First-principles data

At the DFT (PBE) level, a neutral silicon-on-germanium antisite (site 2 of 2) in monoclinic GeSi₂N₄ (Pm, No. 6) (28-site supercell) shows a mean outward relaxation of the nearest neighbours around the defect of -0.079 angstrom and a maximum atomic displacement in the host lattice of 0.086 angstrom.

At the DFT (PBEsol) level, a neutral vacancy on the silicon sublattice (site 3 of 3) in monoclinic SnGe₂Si₃N₈ (Pm, No. 6) (28-site supercell) shows a mean outward relaxation of the nearest neighbours around the defect of 0.003 angstrom and a maximum atomic displacement in the host lattice of 0.312 angstrom.

At the rVV10 level, a neutral vacancy on the selenium sublattice (site 5 of 7) in trigonal Hf₃TaSe₇Te (P3m1, No. 156) (36-site supercell) shows a mean outward relaxation of the nearest neighbours around the defect of 0.304 angstrom and a maximum atomic displacement in the host lattice of 0.329 angstrom.

According to DFT (PBEsol), a neutral magnesium-on-cadmium antisite in rhombohedral Mg₂CdZnO₄ (R3̄m, No. 166) (32-site supercell) has a mean outward relaxation of the nearest neighbours around the defect of -0.119 angstrom and a maximum atomic displacement in the host lattice of 0.121 angstrom.

At the DFT (r2SCAN) level, a neutral vacancy on the oxygen sublattice in spinel magnesium indium oxide (28-site supercell) shows a mean outward relaxation of the nearest neighbours around the defect of 0.011 angstrom and a maximum atomic displacement in the host lattice of 0.272 angstrom.

At the PBE+D3(BJ) level, a neutral Te-on-W antisite (next to 6 S) in WSTe (P-6m2) (24-atom cell) shows a mean outward relaxation of the nearest neighbours around the defect of 0.138 angstrom and a maximum atomic displacement in the host lattice of 0.144 angstrom.

At the DFT (PBEsol) level, a neutral zinc-on-cadmium antisite (site 1 of 3) in triclinic Cd₃Zn₅S₄Se₄ (P1, No. 1) (32-site supercell) shows a mean outward relaxation of the nearest neighbours around the defect of -0.140 angstrom and a maximum atomic displacement in the host lattice of 0.161 angstrom.

At the DFT (PBEsol) level, a neutral vacancy on the nitrogen sublattice (next to 1 In and 3 Y) in trigonal Y₃Al₂InN₆ (P31m, No. 157) (36-site supercell) shows a mean outward relaxation of the nearest neighbours around the defect of -0.074 angstrom and a maximum atomic displacement in the host lattice of 0.140 angstrom.

At the DFT (PBEsol) level, a neutral lead-on-tellurium antisite (next to 5 Pb and 1 Sn) in tetragonal SnPbTe₂ (P4/nmm, No. 129) (32-site supercell) shows a mean outward relaxation of the nearest neighbours around the defect of -0.031 angstrom and a maximum atomic displacement in the host lattice of 0.092 angstrom.

At the DFT (PBEsol) level, a neutral Pt-on-Mo antisite in MoPt2Si3 (Pmc21) (24-atom cell) shows a mean outward relaxation of the nearest neighbours around the defect of 0.009 angstrom and a maximum atomic displacement in the host lattice of 0.195 angstrom.

According to DFT (r2SCAN), a neutral vacancy on the thorium sublattice (site 1 of 2) in trigonal HfTh₃Pd₁₂ (P3̄m1, No. 164) (32-site supercell) has a mean outward relaxation of the nearest neighbours around the defect of -0.066 angstrom and a maximum atomic displacement in the host lattice of 0.255 angstrom.

At the DFT (r2SCAN) level, a neutral Si vacancy (next to 1 Mo, 5 Si and 4 W) in W2MoGeSi5 (Cm) (27-atom cell) shows a mean outward relaxation of the nearest neighbours around the defect of 0.000 angstrom and a maximum atomic displacement in the host lattice of 0.125 angstrom.

According to DFT (PBEsol), a neutral Cd vacancy in spinel CdIn2O4 (Fd-3m) (28-atom cell) has a mean outward relaxation of the nearest neighbours around the defect of 0.107 angstrom and a maximum atomic displacement in the host lattice of 0.114 angstrom.

According to DFT (PBE), a neutral P-on-As antisite (site 1 of 2) in In3PAs2 (P3m1) (24-atom cell) has a mean outward relaxation of the nearest neighbours around the defect of -0.061 angstrom and a maximum atomic displacement in the host lattice of 0.070 angstrom.

At the DFT (PBE) level, a neutral germanium-on-silicon antisite (site 1 of 2) in monoclinic Sn₂GeSi₃N₈ (C2, No. 5) (28-site supercell) shows a mean outward relaxation of the nearest neighbours around the defect of 0.097 angstrom and a maximum atomic displacement in the host lattice of 0.110 angstrom.

According to DFT (PBEsol), a neutral vacancy on the calcium sublattice in C15 CaIr₂ (Fd3̄m, No. 227) (24-site supercell) has a mean outward relaxation of the nearest neighbours around the defect of -0.092 angstrom and a maximum atomic displacement in the host lattice of 0.100 angstrom.

According to DFT (PBE), a neutral Sb-on-As antisite in Ga3As2Sb (Cm) (30-atom cell) has a mean outward relaxation of the nearest neighbours around the defect of 0.134 angstrom and a maximum atomic displacement in the host lattice of 0.141 angstrom.

According to DFT (r2SCAN), a neutral Al vacancy (site 1 of 3) in Al3GaO6 (Cm) (30-atom cell) has a mean outward relaxation of the nearest neighbours around the defect of 0.224 angstrom and a maximum atomic displacement in the host lattice of 0.384 angstrom.

According to DFT (PBE), a neutral vacancy on the arsenic sublattice (next to 1 Ga and 3 In) in monoclinic In₄GaAs₅ (Cm, No. 8) (30-site supercell) has a mean outward relaxation of the nearest neighbours around the defect of -0.167 angstrom and a maximum atomic displacement in the host lattice of 0.646 angstrom.

According to DFT (PBEsol), a neutral vanadium-on-strontium antisite in tetragonal Sr₂ScVO₆ (I4/m, No. 87) (30-site supercell) has a mean outward relaxation of the nearest neighbours around the defect of -0.084 angstrom and a maximum atomic displacement in the host lattice of 0.896 angstrom.

At the DFT (PBEsol) level, a neutral vacancy on the cadmium sublattice (next to 4 S) in tetragonal Cd₅S₂Se₂Te (I4̄m2, No. 119) (30-site supercell) shows a mean outward relaxation of the nearest neighbours around the defect of -0.032 angstrom and a maximum atomic displacement in the host lattice of 0.191 angstrom.

At the rVV10 level, a neutral O vacancy (next to 1 Pb and 3 Sn) in PbSnO2 (Pmm2) (24-atom cell) shows a mean outward relaxation of the nearest neighbours around the defect of -0.056 angstrom and a maximum atomic displacement in the host lattice of 0.237 angstrom.

According to DFT (PBE), a neutral vacancy on the yttrium sublattice in half-Heusler YPdSb (F4̄3m, No. 216) (24-site supercell) has a mean outward relaxation of the nearest neighbours around the defect of -0.006 angstrom and a maximum atomic displacement in the host lattice of 0.045 angstrom.

At the DFT (r2SCAN) level, a neutral vacancy on the tellurium sublattice (site 4 of 4) in monoclinic PbCd₂SeTe₂ (Cm, No. 8) (36-site supercell) shows a mean outward relaxation of the nearest neighbours around the defect of -0.687 angstrom and a maximum atomic displacement in the host lattice of 0.972 angstrom.